transition-state theory on optB88-vdW//r2SCAN+rVV10 predicts that the reaction MoCl5 → MoCl4* + Cl* at a full inhibitor layer of 1,3-diisopropylimidazol-2-ylidene (bound by IiPr → C9H15N2* + ½ H2; 2.0 per nm²) on Mo(110) (clean surface) (1.54 nm² supercell, gas pressure 10 Pa) (remark: not checked against measurements; each molecule is taken to wait as the bound ion; from a constrained structure, not a true saddle; the reference layer relaxed to a lower form; with estimated vibrations) has a log10 of the reverse rate constant in s⁻¹ (400 °C) of 11.7.
transition-state theory on r2SCAN+rVV10 gives the reaction Ru(PhEt)(Et-chd·H)* + H2 → RuH(PhEt)(Et-chd·H)* + H* (with that H on an atom that held the fragment) on a-TiO₂ with 4.1 OH groups per nm² after chemisorption of Ru(PhEt)(Et-chd) at a surface O-H site to form O-Ru(PhEt)(Et-chd·H)* (1.46 nm² supercell, gas pressure 10 Pa) (remark: not checked against measurements; a lower path may exist; a product has no bond to the surface, and might desorb; one patch of a glass that a learned potential made; other bonds change too; the precursor's own reaction is doubtful; with estimated vibrations) a log10 of the reverse rate constant in s⁻¹ (250 °C) of 1.1.
transition-state theory on rev-vdW-DF2//r2SCAN+rVV10 predicts that the reaction O-H* + HfCpCl3 → O-HfCl3* + CpH (HfCpCl3 = trichloro(cyclopentadienyl)hafnium) on disordered RuO2 layer on Ru(0001), with 3.8 OH per nm² (a model of ruthenium's native oxide) (1.57 nm² cell, gas at 10 Pa) (remark: this method missed its lab check on sticking probabilities; a structure isn't fully relaxed; its electronic state is in doubt; one patch of a glass that a learned potential made) has a log10 of the reverse rate constant in s⁻¹ (250 °C) of 8.9 and a log10 of the reaction probability per collision (250 °C) of -0.2.
transition-state theory on rev-vdW-DF2//r2SCAN+rVV10 gives the reaction [C4H9S]* + Y(MeCp)3 → MeCp* + [C4H9S]Y(MeCp)2 (Y(MeCp)3 = tris(methylcyclopentadienyl)yttrium) at a full inhibitor layer of butanethiol (bound by BuSH + OH* → C4H9S* + H2O; 3.3 per nm²) on amorphous HfO₂ surface bearing 6.7 OH groups per nm² (1.19 nm² supercell, gas pressure 10 Pa) (remark: not checked against measurements; from a constrained structure, not a true saddle; in the adsorbed product the ligand only bridges to the surface; one patch of a glass that a learned potential made; with estimated vibrations) a log10 of the reverse rate constant in s⁻¹ (250 °C) of 5.8.